Simulation summary

## lonsdaleite (carbon)
GW (G₀W₀@PBEsol) results
calculated electronic band gap: 4.47 eV
expt.: C (diamond, Fd-3m): band gap 5.4 eV (0 K)